Crystal	System	Method	Adlayer formation energy per adsorbate at 1.1/nm², with gaseous BH$_{3}$ and H$_{2}$ as reference states [eV]	Adlayer formation energy per adsorbate at 4.3/nm², with gaseous BH$_{3}$ and H$_{2}$ as reference states [eV]	Adlayer formation energy per adsorbate at 7.6/nm², with gaseous BH$_{3}$ and H$_{2}$ as reference states [eV]	Adlayer formation energy per adsorbate at 11.9/nm², with gaseous BH$_{3}$ and H$_{2}$ as reference states [eV]	Adlayer formation energy per adsorbate at 15.1/nm², with gaseous BH$_{3}$ and H$_{2}$ as reference states [eV]	Adlayer formation energy per adsorbate at 17.3/nm², with gaseous BH$_{3}$ and H$_{2}$ as reference states [eV]
B/Ru(10$\bar{1}$1) adlayer system with atomic B	slab area 0.93 × 10⁻¹⁴ cm² per cell	RPBE//rev-vdW-DF2	-1.93	-1.73	-1.52	-1.32	-1.24	-1.21